DFT results

HfCl₄ adsorbed on bare tetragonal SrTiO₃(001) with TiO₂ termination, intact molecule, surface coverage 0.83 nm^-2 | r2SCAN+rVV10 (remark: the real surface's reconstruction is left out) | slab deformation energy 3.61 eV | ΔE_def of the adsorbate 6.46 eV | ΔE_int of the deformed adsorbate and slab -15.46 eV | E_ads,nl (nonlocal dispersion part of the adsorption energy) -0.73 eV | ZPE change on adsorption 0.04 eV | maximum harmonic frequency of the adsorbate 353 1/cm
SiMe3(OMe) adsorbed on TiN(111), with a full layer of O in the places of the next N, intact molecule, surface coverage 1.08 nm^-2 | r2SCAN+rVV10 (remark: an idealized termination; a bond of the surface opens) | slab deformation energy 1.42 eV | ΔE_def of the adsorbate 0.25 eV | ΔE_int of the deformed adsorbate and slab -2.53 eV | E_ads,nl (nonlocal dispersion part of the adsorption energy) -0.35 eV
distorted cubic TaN(100), bare, with adsorbed BCl₃, intact molecule, surface coverage 0.65 nm^-2 | r2SCAN+rVV10 (remark: distant slab atoms move, so it may depend on the cell's size; the thin slab distorts; the surface is metastable, as it has a lower form; a bond of the surface opens) | slab deformation energy 0.36 eV | ΔE_def of the adsorbate 2.12 eV | ΔE_int of the deformed adsorbate and slab -5.63 eV | E_ads,nl (nonlocal dispersion part of the adsorption energy) -0.46 eV | ZPE change on adsorption 0.02 eV | maximum harmonic frequency of the adsorbate 1048 1/cm
HCl on Ge(100)(2×1) with a single OH and a single H on each dimer, the OH groups aligned on one side of the row, intact molecule, surface coverage 0.78 nm^-2 | r2SCAN+rVV10 (remark: at best metastable, as a reacted form is lower in r2SCAN+rVV10) | slab deformation energy 0.17 eV | ΔE_def of the adsorbate 0.11 eV | ΔE_int of the deformed adsorbate and slab -0.69 eV | E_ads,nl (nonlocal dispersion part of the adsorption energy) -0.16 eV | ZPE change on adsorption 0.04 eV | maximum harmonic frequency of the adsorbate 1794 1/cm
Sn(NMe2)4 adsorbed on α-quartz SiO2(0001) with 9.7 geminal silanols per nm², intact molecule, surface coverage 0.70 nm^-2 | r2SCAN+rVV10 (remark: at best metastable, as a reacted form is lower in r2SCAN+rVV10) | slab deformation energy 0.72 eV | ΔE_def of the adsorbate 0.25 eV | ΔE_int of the deformed adsorbate and slab -1.98 eV | E_ads,nl (nonlocal dispersion part of the adsorption energy) -0.58 eV
CoCp2 adsorbed on fluorinated monoclinic HfO2(001), with 7.6 bridging F per nm², intact molecule, surface coverage 0.95 nm^-2 | r2SCAN+rVV10 (remark: one of several forms of this termination; the surface is metastable, as it has a lower form) | slab deformation energy 0.28 eV | ΔE_def of the adsorbate 0.16 eV | ΔE_int of the deformed adsorbate and slab -1.47 eV | E_ads,nl (nonlocal dispersion part of the adsorption energy) -0.48 eV
adsorbed atomic oxygen on the pristine α-Al₂O₃(11̄02) surface, 0.82/nm² coverage | r2SCAN+rVV10 | slab deformation energy 1.28 eV | ΔE_int of the deformed adsorbate and slab -3.07 eV | E_ads,nl (nonlocal dispersion part of the adsorption energy) -0.08 eV | ZPE change on adsorption 0.09 eV | maximum harmonic frequency of the adsorbate 876 1/cm
CHF3 adsorbed on AlN(0001), with NH2 on three in four of the top Al atoms and NH3 on the rest, coverage 1.00 per nm², intact | r2SCAN+rVV10 (remark: the slab has an unscreened polarization field) | slab deformation energy 0.01 eV | ΔE_def of the adsorbate 0.00 eV | ΔE_int of the deformed adsorbate and slab -0.28 eV | E_ads,nl (nonlocal dispersion part of the adsorption energy) -0.13 eV | ZPE change on adsorption 0.01 eV | maximum harmonic frequency of the adsorbate 3073 1/cm
BCl3 adsorbed on Ru(0001), with a full layer of H in fcc hollows, coverage 0.99 per nm², intact | r2SCAN+rVV10 | slab deformation energy 0.00 eV | ΔE_def of the adsorbate 0.00 eV | ΔE_int of the deformed adsorbate and slab -0.41 eV | E_ads,nl (nonlocal dispersion part of the adsorption energy) -0.32 eV | ZPE change on adsorption 0.01 eV | maximum harmonic frequency of the adsorbate 941 1/cm
SiPh(OMe)3 adsorbed on Mo(110), with half a layer of O in threefold hollows (2×1), coverage 0.55 per nm², intact | r2SCAN+rVV10 | slab deformation energy 0.14 eV | ΔE_def of the adsorbate 0.25 eV | ΔE_int of the deformed adsorbate and slab -2.11 eV | E_ads,nl (nonlocal dispersion part of the adsorption energy) -0.87 eV
MeNH2 adsorbed on bare RuAl(110), coverage 1.00 per nm², intact | r2SCAN+rVV10 | slab deformation energy 0.08 eV | ΔE_def of the adsorbate 0.02 eV | ΔE_int of the deformed adsorbate and slab -1.46 eV | E_ads,nl (nonlocal dispersion part of the adsorption energy) -0.23 eV
HNMe2 adsorbed on amorphous Si3N4 with 4.3 NH2 and 4.3 NH per nm², intact molecule, surface coverage 0.86 nm^-2 | r2SCAN+rVV10 (remark: one small patch, and a learned potential made the glass; the surface is metastable, as it has a lower form) | slab deformation energy 0.61 eV | ΔE_def of the adsorbate 0.04 eV | ΔE_int of the deformed adsorbate and slab -1.46 eV | E_ads,nl (nonlocal dispersion part of the adsorption energy) -0.32 eV
pyrrole adsorbed on bare NiAl(110), intact molecule, surface coverage 1.08 nm^-2 | r2SCAN+rVV10 | slab deformation energy 0.01 eV | ΔE_def of the adsorbate 0.01 eV | ΔE_int of the deformed adsorbate and slab -0.68 eV | E_ads,nl (nonlocal dispersion part of the adsorption energy) -0.33 eV
C₂H₄ on an unpassivated Si(100) wafer surface, p(2×2) with buckled dimers, intact molecule, surface coverage 0.85 nm^-2 | r2SCAN+rVV10 | slab deformation energy 0.38 eV | ΔE_def of the adsorbate 2.47 eV | ΔE_int of the deformed adsorbate and slab -5.19 eV | E_ads,nl (nonlocal dispersion part of the adsorption energy) -0.16 eV | ZPE change on adsorption 0.06 eV | maximum harmonic frequency of the adsorbate 3101 1/cm
atomic F adsorbed on a free monolayer of MoS2, with one top S in 16 missing, 0.72/nm² coverage | r2SCAN+rVV10 | slab deformation energy 0.22 eV | ΔE_int of the deformed adsorbate and slab -4.72 eV | E_ads,nl (nonlocal dispersion part of the adsorption energy) -0.11 eV | ZPE change on adsorption 0.06 eV | maximum harmonic frequency of the adsorbate 422 1/cm
HfCl4 adsorbed on GaN(0001), with three Cl for every four top Ga atoms, coverage 0.95 per nm², intact | r2SCAN+rVV10 (remark: the slab has an unscreened polarization field; a bond of the surface opens) | slab deformation energy 1.74 eV | ΔE_def of the adsorbate 1.52 eV | ΔE_int of the deformed adsorbate and slab -3.73 eV | E_ads,nl (nonlocal dispersion part of the adsorption energy) -0.49 eV | ZPE change on adsorption 0.03 eV | maximum harmonic frequency of the adsorbate 389 1/cm